Calculated properties

When monoclinic Cs₃TiTe₃ (C2/m) is calculated with HSE06, the calculated Eg^dir is 1.87 eV and the calculated Eg (with SOC) is 1.87 eV.
When RbFe2Br6 (C2) is calculated with r2SCAN+U+rVV10, the magnetization M is 0.0 μ_B/atom.